DFT results

When an N atom (bonded to 2 C and Si) of intact adsorbed SiH2(NEt2)2 on dehydrated amorphous SiO$_2$ surface exposing strained silicon atoms and bearing 1.4 free OH groups per square nanometer (coverage 0.69 per nm²) is calculated with HSE06 ΔSCF on r2SCAN+rVV10 geometries (remark: not checked against measurements; one small patch, and a learned potential made the glass; the surface is metastable, as it has a lower form; at best metastable, as a reacted form is lower), the core-level N 1s binding-energy shift (relative to N bonded to 2 C and Si in gaseous SiH2(NEt2)2) is 1.12 eV.

When H at an interstitial site paired with Be on the Ga site in wurtzite gallium nitride (P6$_3$mc) (charge 0, atom: N with 1 Be at 1.70 Å and 3 Ga at 1.95 to 1.97 Å, 1.7 Å from the defect) is calculated with r2SCAN ΔSCF (remark: such values missed their lab check), the core-level N 1s binding-energy shift (relative to the perfect crystal) is -0.20 eV, the initial-state part of the N 1s shift (relative to the perfect crystal) is -0.28 eV and the final-state (screening) part of the N 1s shift (relative to the perfect crystal) is 0.08 eV.

When an N atom (bonded to 3 Ga at 1.93 to 1.95 Å and 1 Ge at 2.03 Å; bonded to the added Ge; 1.6 Å into the GaN from the interface at the Ga face (0001) of GaN) at a Ga dangling bond (backed by three N) with Ge in place of the Ga (charge 0; 0.6 Å into the GaN from the interface at the Ga face (0001) of GaN) in a stack of Al$_2$SiO$_5$-covered GaN(0001) is calculated with PBEsol ΔSCF on HSE06 geometries (remark: atoms' shifts narrowly missed their lab check; one small model of the interface), the core-level N 1s binding-energy shift (relative to the mean line inside the GaN without the defect) is -0.01 eV, the initial-state part of the N 1s shift (relative to the mean line inside the GaN without the defect) is 0.05 eV and the final-state (screening) part of the N 1s shift (relative to the mean line inside the GaN without the defect) is -0.06 eV.

We ran r2SCAN ΔSCF on r2SCAN+rVV10 geometries on an N atom (bonded to 2 C and Hf, and to Si of the surface; one of 3 alike) of intact adsorbed HfCp(NMe2)3 on bare CoSi2(111), ending in a Si-Co-Si trilayer (coverage 0.91 per nm²) (remark: not checked against measurements; partly dissociated, with a bond stretched by over 18%) and found that its core-level N 1s binding-energy shift (relative to N bonded to 2 C and Hf in gaseous HfCp(NMe2)3, a mean over 3 such atoms, after adding the adsorbate-free surface's work function) is 1.35 eV, its initial-state part of the N 1s shift (relative to N bonded to 2 C and Hf in gaseous HfCp(NMe2)3, a mean over 3 such atoms, after adding the adsorbate-free surface's work function) is 3.32 eV and its final-state (screening) part of the N 1s shift (relative to N bonded to 2 C and Hf in gaseous HfCp(NMe2)3, a mean over 3 such atoms, after adding the adsorbate-free surface's work function) is -1.97 eV.

We ran PBEsol ΔSCF on HSE06 geometries on an N atom (bonded to 3 Si at 1.70 to 1.92 Å; 2.7 Å from the defect's centre; 1.0 Å into the amorphous Si3N4 from the interface) at an O vacancy (charge -1; spin moment 1 μB; 0.4 Å into the amorphous SiO2 from the interface) in a stack of SiO$_2$ film on Si$_3$N$_4$ (remark: atoms' shifts narrowly missed their lab check; one small model of the interface; the mean of any spin-split line; the carrier is trapped on other atoms nearby) and found that its core-level N 1s binding-energy shift (relative to the mean line inside the amorphous Si3N4 without the defect) is -0.83 eV.

We ran r2SCAN ΔSCF on r2SCAN+rVV10 geometries on an N atom (bonded to 3 H, and to Hf of the surface; donating an H bond to O) of intact adsorbed NH3 on pristine monoclinic HfO$_2$(001) (coverage 0.95 per nm²) (remark: not checked against measurements; the surface is metastable, as it has a lower form) and found that its core-level N 1s binding-energy shift (relative to N bonded to 3 H in gaseous NH3) is 0.50 eV, its initial-state part of the N 1s shift (relative to N bonded to 3 H in gaseous NH3) is 2.50 eV and its final-state (screening) part of the N 1s shift (relative to N bonded to 3 H in gaseous NH3) is -2.00 eV.

We ran RPBE ΔSCF on r2SCAN+rVV10 geometries on an N atom (bonded to 2 C and Hf; N-C 1.36 to 1.46 Å, N-Hf 2.18 Å; one of 2 alike) of intact adsorbed HfCp(NMe2)3 on Ir(111)-(2×2) with 0.25 ML of O in fcc sites (coverage 0.98 per nm²) (remark: not checked against measurements) and found that its core-level N 1s binding-energy shift (relative to N bonded to 2 C and Hf in gaseous HfCp(NMe2)3, a mean over 3 such atoms, after adding the adsorbate-free surface's work function) is 0.09 eV.

We ran HSE06 ΔSCF on r2SCAN+rVV10 geometries on an N atom (bonded to H and 2 C, and to Al of the surface) of intact adsorbed HNEt2 on bare α-Al2O3(0001) (coverage 0.73 per nm²) (remark: not checked against measurements) and found that its core-level N 1s binding-energy shift (relative to N bonded to H and 2 C in gaseous HNEt2) is 1.42 eV.

When N on the Se site paired with Al on the Zn site in zinc blende ZnSe (F-43m) (charge 0, atom: N with 1 Al at 1.85 Å and 3 Zn at 2.02 Å, part of the defect) is calculated with r2SCAN ΔSCF (remark: such values missed their lab check), the core-level N 1s binding-energy shift (relative to N on Se's site at charge -1) is 0.75 eV, the initial-state part of the N 1s shift (relative to N on Se's site at charge -1) is 0.61 eV and the final-state (screening) part of the N 1s shift (relative to N on Se's site at charge -1) is 0.14 eV.

We ran HSE06 ΔSCF on an N atom (bonded to 4 Ga at 1.91 to 2.00 Å; 2.0 Å from the defect's centre; 1.5 Å into the GaN from the interface at the Ga face (0001) of GaN) at a Ga dangling bond (backed by three N) (charge 0; spin moment 1 μB; 0.7 Å into the GaN from the interface at the Ga face (0001) of GaN) in a stack of HfO2 on GaN(0001) (remark: atoms' shifts narrowly missed their lab check; one small model of the interface; the mean of any spin-split line) and found that its core-level N 1s binding-energy shift (relative to the mean line inside the GaN without the defect) is -0.06 eV.

When an N atom (bonded to 5 Ti at 2.06 to 2.15 Å; 3.1 Å from the defect's centre; in the electrode's outer plane) at N on O's site (2.0 Å into the amorphous ZrO2 from the electrode's outer plane) in a stack of metal-insulator-metal stack (amorphous ZrO$_2$, TiN(001) electrodes, O excess of 5.2 atoms/nm²) is calculated with r2SCAN ΔSCF (remark: atoms' shifts narrowly missed their lab check; one small model of the interface), the core-level N 1s binding-energy shift (relative to the same atom without the defect) is -0.12 eV.

When an N atom (in C6H16NSi; bonded to 2 C and Si) of reacted SiH3(NiPr2) (split into C6H16NSi (on Cu) and H (on Cu)) on bare Cu(100) (coverage 0.99 per nm²) is calculated with r2SCAN ΔSCF on r2SCAN+rVV10 geometries (remark: not checked against measurements; other products may be lower), the core-level N 1s binding-energy shift (relative to N bonded to 2 C and Si in gaseous SiH3(NiPr2), after adding the adsorbate-free surface's work function) is -1.12 eV, the initial-state part of the N 1s shift (relative to N bonded to 2 C and Si in gaseous SiH3(NiPr2), after adding the adsorbate-free surface's work function) is 1.07 eV and the final-state (screening) part of the N 1s shift (relative to N bonded to 2 C and Si in gaseous SiH3(NiPr2), after adding the adsorbate-free surface's work function) is -2.19 eV.

We ran RPBE ΔSCF on r2SCAN+rVV10 geometries on an N atom (in C3H10NSi; bonded to H and Si, and to Ti of the surface) of the adsorbed product of the step SiMe3(NHSiMe3) → SiMe3* + NHSiMe3* on clean TiN(100) surface (coverage 0.86 per nm²) (remark: not checked against measurements; the program warned about the relaxation's electronic state; the product may have lower forms; the hole is probably overscreened in this small cell) and found that its core-level N 1s binding-energy shift (relative to N bonded to H and 2 Si in gaseous SiMe3(NHSiMe3), after adding the adsorbate-free surface's work function) is -3.18 eV.

We ran r2SCAN ΔSCF on r2SCAN+rVV10 geometries on an N atom (in C2H6N; bonded to 2 C, and to 2 W of the surface) of the adsorbed product of the step SiMe3(NMe2) → SiMe3* + NMe2* on W(110), with half a layer of O in threefold hollows (2×1) (coverage 0.88 per nm²) (remark: not checked against measurements; the product may have lower forms) and found that its core-level N 1s binding-energy shift (relative to N bonded to 2 C and Si in gaseous SiMe3(NMe2), after adding the adsorbate-free surface's work function) is -0.20 eV, its initial-state part of the N 1s shift (relative to N bonded to 2 C and Si in gaseous SiMe3(NMe2), after adding the adsorbate-free surface's work function) is 2.69 eV and its final-state (screening) part of the N 1s shift (relative to N bonded to 2 C and Si in gaseous SiMe3(NMe2), after adding the adsorbate-free surface's work function) is -2.89 eV.

When an N atom (in C10H31N5Ta, which has no bond to the surface; bonded to 2 C and Ta; N-C 1.45 Å, N-Ta 1.99 Å; one of 3 alike) of reacted Ta(NMe2)5 (turned into C10H31N5Ta (with H from the slab, with no bond to the surface)) on Ru(0001) surface with a monolayer of hydrogen adsorbed at fcc hollow sites (coverage 0.99 per nm²) is calculated with r2SCAN ΔSCF on r2SCAN+rVV10 geometries (remark: not checked against measurements; other products may be lower; the hole is probably overscreened in this small cell; a charge-transfer final state, so the main line may lie higher), the core-level N 1s binding-energy shift (relative to N bonded to 2 C and Ta in gaseous Ta(NMe2)5, a mean over 5 such atoms, after adding the adsorbate-free surface's work function) is 2.19 eV and the final-state (screening) part of the N 1s shift (relative to N bonded to 2 C and Ta in gaseous Ta(NMe2)5, a mean over 5 such atoms, after adding the adsorbate-free surface's work function) is -1.08 eV.

When an N atom (bonded to 2 C and Sn; one of 2 alike) of intact adsorbed Sn(NMe2)4 on clean C54 TiSi$_2$(001) surface (coverage 0.64 per nm²) is calculated with PBEsol ΔSCF on r2SCAN+rVV10 geometries (remark: not checked against measurements; the thin slab distorts; the surface is metastable, as it has a lower form; partly dissociated, with a bond stretched by over 18%; at best metastable, as a reacted form is lower), the core-level N 1s binding-energy shift (relative to N bonded to 2 C and Sn in gaseous Sn(NMe2)4, after adding the adsorbate-free surface's work function) is -1.73 eV.

When Si on the Al site paired with Li on the Al site in wurtzite aluminum nitride (charge -1, atom: N with 1 Si at 1.70 Å, 2 Al at 1.86 to 1.87 Å and 1 Li at 2.10 Å, 1.7 Å from the defect) is calculated with PBEsol ΔSCF on r2SCAN geometries (remark: such values missed their lab check), the core-level N 1s binding-energy shift (relative to the perfect crystal) is -0.70 eV.

We ran PBEsol ΔSCF on r2SCAN+rVV10 geometries on an N atom (bonded to 2 C and Ti; one of 2 alike) of intact adsorbed Ti(NMe2)4 on clean (111) surface of aluminum (coverage 0.91 per nm²) (remark: not checked against measurements; partly dissociated, with a bond stretched by over 18%; the hole is probably overscreened in this small cell) and found that its core-level N 1s binding-energy shift (relative to N bonded to 2 C and Ti in gaseous Ti(NMe2)4, after adding the adsorbate-free surface's work function) is -0.37 eV.

When an N atom (bonded to 2 N, and to Zr of the surface) of intact adsorbed benzotriazole on (-111)-oriented monoclinic ZrO$_2$ after surface hydroxylation (4.5 × 10¹⁴ OH/cm² in bridging sites) (coverage 0.75 per nm²) is calculated with PBEsol ΔSCF on r2SCAN+rVV10 geometries (remark: not checked against measurements; at best metastable, as a reacted form is lower; a bond of the surface opens), the core-level N 1s binding-energy shift (relative to N bonded to 2 N in gaseous benzotriazole) is -0.56 eV.

When an N atom (in C8H24N4Ta; bonded to 2 C and Ta, and to Si of the surface) of reacted Ta(NMe2)5 (split into C8H24N4Ta (on Ni and Si) and C2H6N (on Ni and Si)) on clean (010)-oriented NiSi surface (Pnma convention, b shorter than a and c) (coverage 0.44 per nm²) is calculated with r2SCAN ΔSCF on r2SCAN+rVV10 geometries (remark: not checked against measurements; the thin slab distorts; the surface is metastable, as it has a lower form; other products may be lower), the core-level N 1s binding-energy shift (relative to N bonded to 2 C and Ta in gaseous Ta(NMe2)5, a mean over 5 such atoms, after adding the adsorbate-free surface's work function) is 1.56 eV, the initial-state part of the N 1s shift (relative to N bonded to 2 C and Ta in gaseous Ta(NMe2)5, a mean over 5 such atoms, after adding the adsorbate-free surface's work function) is 3.54 eV and the final-state (screening) part of the N 1s shift (relative to N bonded to 2 C and Ta in gaseous Ta(NMe2)5, a mean over 5 such atoms, after adding the adsorbate-free surface's work function) is -1.98 eV.

We ran PBEsol ΔSCF on r2SCAN+rVV10 geometries on an N atom (bonded to 2 C and Hf; one of 2 alike) of intact adsorbed HfCp(NMe2)3 on hydroxylated anatase TiO2(001), with 4.7 terminal OH per nm² (coverage 0.78 per nm²) (remark: not checked against measurements; the real surface's full reconstruction is left out; at best metastable, as a reacted form is lower) and found that its core-level N 1s binding-energy shift (relative to N bonded to 2 C and Hf in gaseous HfCp(NMe2)3, a mean over 3 such atoms) is 0.02 eV.

When an N atom (in C6H17N2Si; bonded to 2 C and Si, and to Si of the surface; N-C 1.50 Å, N-Si 2.06 Å, N-surface Si 1.81 Å) of reacted SiMe2(NMe2)2 (split into C6H17N2Si (on N and Si) and H (on N)) on bare β-Si3N4(0001) (coverage 0.67 per nm²) is calculated with PBEsol ΔSCF on r2SCAN+rVV10 geometries (remark: not checked against measurements; the surface is metastable, as it has a lower form; other products may be lower), the core-level N 1s binding-energy shift (relative to N bonded to 2 C and Si in gaseous SiMe2(NMe2)2) is 2.07 eV.

When S on the As site paired with N on the As site in zinc blende gallium arsenide (F-43m) (charge +1, atom: N with 4 Ga at 2.03 to 2.10 Å, part of the defect) is calculated with r2SCAN ΔSCF (remark: such values missed their lab check; one k-point can split like atoms by about 0.3 eV), the core-level N 1s binding-energy shift (relative to N on As's site at charge 0) is 0.29 eV, the initial-state part of the N 1s shift (relative to N on As's site at charge 0) is 0.29 eV and the final-state (screening) part of the N 1s shift (relative to N on As's site at charge 0) is 0.00 eV.

When an N atom (in C4H12NSi; bonded to 2 C and Si, and to Ta of the surface) of reacted SiMe2(NMe2)2 (split into C4H12NSi (on Ta) and C2H6N (on Ta)) on bare θ-TaN(0001), ending in Ta (coverage 1.12 per nm²) is calculated with r2SCAN ΔSCF on r2SCAN+rVV10 geometries (remark: not checked against measurements; the surface is metastable, as it has a lower form; other products may be lower), the core-level N 1s binding-energy shift (relative to N bonded to 2 C and Si in gaseous SiMe2(NMe2)2, after adding the adsorbate-free surface's work function) is 0.53 eV, the initial-state part of the N 1s shift (relative to N bonded to 2 C and Si in gaseous SiMe2(NMe2)2, after adding the adsorbate-free surface's work function) is 3.03 eV and the final-state (screening) part of the N 1s shift (relative to N bonded to 2 C and Si in gaseous SiMe2(NMe2)2, after adding the adsorbate-free surface's work function) is -2.50 eV.